{"compound": "Ta2HfN4", "space_group": "C2/m, #12", "method": "r2SCAN", "calculated band gap [eV]": 0.0}